DFT results

We ran r²SCAN on Sr3La2As4 (space group Cmcm) and found that its density ρ is 4.79 g/cc, its decomposition energy (negative if stable) is 140 meV/atom, its E_coh is 4.18 eV per atom and its electronic density of states at the Fermi level N(E_F) is 0.07 per eV per atom.
We ran r²SCAN on tetragonal Cu4WO5 (space group I4, no. 79) and found that its calculated minimum direct band gap is 1.63 eV.
We ran r2SCAN+rVV10 on monoclinic NiHfSe4 (space group P21/m, no. 11) and found that its maximum on-site magnetic moment is 1.10 Bohr magnetons, its magnetization is 0.00 T, its magnitude of the spin polarization at the Fermi level is 0.00 % and its energy of the lowest non-ferromagnetic order relative to the ferromagnetic state is -66 meV per magnetic atom.
We ran r²SCAN on Mg2InC (space group P63/mmc) and found that its calculated band-gap energy is 0.00 eV.
When tetragonal LiMn2Pd3 (space group I41/amd, no. 141) is calculated with r²SCAN, the average volume per atom is 14.6 Å³ per atom.
We ran r²SCAN on TcCo2B (space group Cmcm) and found that its ΔH_f is -0.12 eV per atom.
We ran r²SCAN on pyrite CoS2 and found that its modulus of rigidity is 66 GPa and its elastic modulus (E) is 166 GPa.
We ran r²SCAN on In3C2 (space group P-1) and found that its average volume per atom is 20.4 Å³ per atom.
When Cs2EuO2 (space group P-1) is calculated with r²SCAN, the density ρ is 4.22 g/cc, the decomposition energy (negative if stable) is 3 meV/atom, the E_coh is 3.82 eV per atom and the electronic density of states at the Fermi level N(E_F) is 0.78 per eV per atom.
When tetragonal NdTi5Sb (space group I4mm, no. 107) is calculated with r²SCAN (remark: 4f moments left out), the maximum on-site magnetic moment is 1.02 Bohr magnetons, the magnetization is 0.00 T, the magnitude of the spin polarization at the Fermi level is 0.00 % and the energy of the lowest non-ferromagnetic order relative to the ferromagnetic state is -40 meV per magnetic atom.
When monoclinic SiB5C (space group Cm, no. 8) is calculated with r2SCANh, the ΔH_f is -0.03 eV per atom.
We ran r2SCAN+rVV10 on Ge2SiS6 (space group Fdd2) and found that its average volume per atom is 24.9 Å³ per atom.
We ran r2SCAN+rVV10 on tetragonal BeAl2Ge2As4 (space group I41/amd, no. 141) and found that its net magnetic moment μ is 0.00 Bohr magnetons per atom.
When the (11-3) surface of RbCO2N4 (space group C2/c) is calculated with r2SCAN+rVV10, the VBM depth below vacuum is 5.25 eV.
We ran r²SCAN on monoclinic Mn2Pd (space group C2/m, no. 12) (remark: the magnetic order is undecided) and found that its maximum on-site magnetic moment is 3.99 Bohr magnetons, its magnetization is 0.06 T, its magnitude of the spin polarization at the Fermi level is 16 % and its energy of the lowest non-ferromagnetic order relative to the ferromagnetic state is -141 meV per magnetic atom.
When orthorhombic In2O (space group Imma, no. 74) is calculated with r²SCAN, the density ρ is 6.06 g/cc, the E_coh is 3.55 eV per atom and the electronic density of states at the Fermi level N(E_F) is 0.07 per eV per atom. In experiments on In2O (phase not stated), the density is 6.99 g/cm³.